Crystal & System & Theory & Remark & Isotropic ¹¹⁵In hyperfine coupling [MHz] & Principal ¹¹⁵In hyperfine value (smallest in size) [MHz] & Principal ¹¹⁵In hyperfine value (middle in size) [MHz] & Principal ¹¹⁵In hyperfine value (largest in size) [MHz] \\
\hline
amorphous InGaZnO4 (cooled at 3 K/ps) & In atom (neighbours O at 2.05, 2.15, 2.21, 2.23 and 2.56 Å; nearest metal Zn at 3.14 Å; 1.99 Å from the defect) with the most spin in its sphere at an O vacancy (charge +1; the missing O was bonded to 2 In and 1 Zn; nearest metals Zn at 1.9 Å, In at 2.0 Å, In at 2.0 Å, Ga at 3.3 Å and Zn at 3.6 Å) & LAK on r²SCAN geometries & not checked against measurements; a learned potential made the glass; the isotropic part lacks core polarization; this form is never the stable one in HSE06 & 1342 & 1296 & 1301 & 1428 \\